First-principles data

clean Si(001)-2×1, strained by −3.0% in its plane, neutral Ga atom on Si's site, 2.22 nm² cell by rev-vdW-DF2//r2SCAN+rVV10 (remark: r2SCAN+rVV10 missed its lab check; may include the trapping of the dopant's carrier) -> sixth-layer segregation energy, referenced to the ninth layer, negative if favourable -0.03 eV